| Formula | Space group | Theory | Valence-band separation Ev1 − Ev2 [eV] |
|---|---|---|---|
| Er2O2Se | P-3m1, no. 164 | r²SCAN | 0.00 |
| Ga2CaSe2S2 | Cccm, no. 66 | r²SCAN | 0.00 |